Computed values

formula & space group & system & theory & remark & calculated band gap [eV] \\
\hline
CrGaSe3 & Cmc2_1 & 2D sheet, 2 layers & r2SCAN+rVV10 & doubtful & 0.9 \\